Q: What does GGA-PBE give for orthorhombic W₂MoSi₆ (space group Fmmm)?
A: The lattice constant a is 4.562 Å, the lattice constant b is 7.868 Å, the lattice constant c is 13.68 Å, the density is 8.548 g/cm³, the mean distance to the nearest neighbour is 2.607 Å and the shortest distance between two atoms is 2.598 Å.

Q: What does LDA (VWN) give for substitutional Zn on the Ga site (Zn_Ga) in hexagonal GaN (with 25% zinc) (remark: doubtful)?
A: The net spin moment of the cell is 0.000 μB and the largest spin moment on one atom is 0.000 μB.

Task: estimate the SevenNet-l3i5+D3(BJ) (machine-learned potential) result for a neutral Y self-interstitial (Yᵢ) in orthorhombic YScInN₃ (space group Pmmm) (24 atoms per supercell, pure elements as reference).
Answer: formation energy 5.45 eV

Task: estimate the GGA-PBEsol result for the (10-11) face of rhombohedral SnP₃ (space group R-3m) (10.9 Å thick).
Answer: surface energy 0.42 J/m²

Task: estimate the GGA-PBEsol result for the (100) face of tetragonal ZrO₂ (space group P4₂/nmc) (9.0 Å thick).
Answer: calculated smallest direct gap 3.092 eV
In experiments on ZrO2 (tetragonal, P42/nmc), the smallest direct gap is 5.87 eV (film, nanostructure, 5 nm layers in Al2O3 nanolaminate, Al2O3 absorption subtracted, optical transmission and reflection).

Task: estimate the PET-OMAD-S (machine-learned potential) result for substitutional Si on the As site (Si_As) in rhombohedral GaAlAsSb (space group R3m) (on 1 of 7 sublattice sites).
Answer: substitution energy 1.25 eV

Task: estimate the GGA-PBEsol result for substitutional Ga on the Fe site (Ga_Fe) (site 2 of 2) in monoclinic Fe₂CoNiB₄ (space group Pm) (with 12.5% gallium).
Answer: density of states within about 0.4 eV of the Fermi level 0.481 states/eV per atom, spin polarisation near the Fermi level -5.80 %, net spin moment of the cell 0.858 μB and largest spin moment on one atom 0.409 μB

Task: estimate the rev-vdW-DF2 result for a nanosheet of PbSnSe₃.
Answer: lattice constant a 3.991 Å, lattice constant b 6.918 Å, mean distance to the nearest neighbour 2.792 Å, height between the outermost atoms 7.259 Å and mean distance from Se to its 3 nearest neighbours 2.796 Å

Task: estimate the GGA-PBEsol result for substitutional Cl on the O site (Cl_O) (site 1 of 8) in monoclinic ordered Zr₀.₂₅Ti₀.₇₅O₂ (space group Cm) (on 1 of 24 sublattice sites).
Answer: substitution energy 3.02 eV

Q: What does GGA-PBEsol give for the (010) face of orthorhombic LaPt₂GeSi (space group Pmm2) (6.5 Å thick)?
A: The calculated band gap is 0.00 eV.

Task: estimate the GGA-PBE result for As substituting for P in Zn2PBr (space group R3m) (under +1% of biaxial strain in the (0001) plane (on the ordered crystal's own axes), 1 in 7).
Answer: lattice constant a 4.025 Å, lattice constant c 22.02 Å, mean distance from the doped site to its 4 nearest neighbours 2.399 Å and change in volume per atom 0.426 %

Q: What does r²SCAN give for a neutral Lu vacancy (V_Lu) in B2 MgLu (space group Pm-3m) (simulation box of 32 atoms)?
A: The density of states within about 0.4 eV of the Fermi level is 0.858 states/eV per atom.

Q: What does GGA-PBE give for a neutral Ge vacancy (V_Ge) (3-fold site) in trigonal SnSi₅C₄Ge₂ (space group P3m1) (48 atoms per supercell, pure elements as reference) (remark: doubtful)?
A: The formation energy is -1.78 eV.

Task: estimate the r2SCAN+rVV10 result for the (110) face of zincblende AlP (3.9 Å thick).
Answer: surface energy 0.94 J/m²

Task: estimate the HSE03 result for a sheet of Sn2ZrPtS8 (remark: doubtful: it includes the strain energy of another functional's geometry).
Answer: energy of mixing from SnPtS4 and SnZrS4 as such sheets 29.36 meV/atom

Q: What does GGA-PBE give for the (100) face of orthorhombic SnGe₄Si (space group Imm2) (H-terminated 6.1 Å slab) (remark: doubtful: it includes the strain energy of another functional's geometry)?
A: The surface energy relative to the bulk and H2 molecules is 0.320 J/m².